{"compound": "α-cristobalite SiO2(101) with 4.9 single silanols per nm²", "system": "band of the symmetric C-H stretch of CH3 bonded to O (one mode per cell) at the reacting site after the step O-H* + Hf(MeCp)2Me(OMe) → O-Hf(MeCp)2(OMe)* + CH4, 1.6 nm² cell", "method": "r2SCAN+rVV10", "remark": "such values missed their lab check in r2SCAN+rVV10; the product may have lower forms", "harmonic frequency [cm⁻¹]": 2977, "ν_anh (Morse estimate) [cm⁻¹]": 2847, "harmonic frequency of the deuterated isotopologue (D replacing H) [cm⁻¹]": 2133}
{"compound": "diamond cubic elemental silicon", "system": "H(i)–Pt(Si) center, charge +1, Cs symmetry, local vibrational mode: the highest of 2, mainly a stretch of Pt-H", "method": "PBEsol at r2SCAN's lattice", "remark": "the structure may be metastable in r2SCAN; may depend on the cell's size and k-points", "harmonic vibrational frequency [cm⁻¹]": 1739}